Computed values

decomposition of surface-bound CHCHCHCHCCHC to surface-bound CCHCHCHCCHC and hydrogen adatom on Ni(111) by harmonic transition-state theory on r²SCAN+rVV10//rev-vdW-DF2 (remark: the same calculation in rev-vdW-DF2 missed its lab check on barriers) → log10 k_fwd (s⁻¹) at 200 °C 8.9, log10 k_fwd (s⁻¹) at 300 °C 9.7, log10 k_fwd (s⁻¹) at 400 °C 10.3, log10 of the backward rate constant in site⁻¹ s⁻¹ at 300 °C and unit coverages 8.3